1. Lu1 O4 Ta1 (P-4m2): DFT (LDA) computed minimum direct band gap 2.662 eV
2. Ga1 Ge2 Sb1 Te5 (P3m1), under biaxial strain of +3% in the (0001) plane, other dimensions fixed: rev-vdW-DF2 ⟨d$_{NN}$⟩ 2.969 Å, minimum first-shell distance around Sb 3.034 Å, longest Sb bond length in the first coordination shell 3.225 Å
3. F4 K1 Na1 Ni1 (I4mm), -1% uniaxial strain parallel to [110]: DFT-PBEsol maximum local spin moment 1.706 Bohr magnetons, elastic strain energy 0.357 meV per atom, uniaxial stress σ (positive in tension) -0.580 GPa
4. ordered HfS$_{0.5}$SeTe$_{0.5}$ (Cm): PBE+D3(BJ) E$_{form}$ -1.3 eV/atom